## cubic intermetallic VCoRuZn [No. 216]
r2SCAN results
number of electrons in occupied 3d states per V atom: 3.9
DOS-weighted average of E − E_F over occupied V 3d states: -2.45 eV
number of electrons in occupied 3d states per Co atom: 7.9
DOS-weighted average of E − E_F over occupied Co 3d states: -1.97 eV
number of electrons in occupied 4d states per Ru atom: 7.6
DOS-weighted average of E − E_F over occupied Ru 4d states: -2.77 eV

## Sc4RhPt2Zn [R-3m]
r2SCAN results
number of electrons in occupied 3d states per Zn atom: 9.9
DOS-weighted average of E − E_F over occupied Zn 3d states: -7.61 eV

## rhombohedral InSb2Se [No. 160]
r2SCAN+rVV10 results
number of electrons in occupied 5s states per In atom: 1.3
DOS-weighted average of E − E_F over occupied In 5s states: -4.99 eV
number of electrons in occupied 5p states per In atom: 1.6
number of electrons in occupied 5s states per Sb atom: 1.7
DOS-weighted average of E − E_F over occupied Sb 5s states: -9.08 eV
number of electrons in occupied 5p states per Sb atom: 3.1

## monoclinic intermetallic Ag5Au6 [No. 12]
r2SCAN results
number of electrons in occupied 4d states per Ag atom: 9.9
DOS-weighted average of E − E_F over occupied Ag 4d states: -4.54 eV
number of electrons in occupied 5d states per Au atom: 9.8
DOS-weighted average of E − E_F over occupied Au 5d states: -4.10 eV